First-principles data

formula; space group; system; theory; result
Ir6AgNi; No. 187; -; PBEsol; "crystal density 19.52 g/cc; mean nearest-neighbour distance 2.671 angstrom; cell length a 5.439 angstrom; unit cell dimension c 4.382 angstrom; mean bond length between the Ir site and its 12 nearest neighbours 2.710 angstrom"
ordered W0.25Mo0.75O3; No. 6; +0.5% equibiaxial strain in (001); LDA; electron effective mass m* 0.98 m0